Calculated properties

With r²SCAN, we obtain for CeRuSn in C2/m a V/N of 22.9 A^3/atom.
Calculations on monoclinic FePdP6 in C2/m with r²SCAN yield a solar absorptivity of the opaque material of 54 %, a T_lum (film thickness 10 nm) of 21 %, a bandwidth of hyperbolic dispersion of 0.00 eV and an average imaginary part of the interband relative permittivity (800–2500 nm) of 3.8.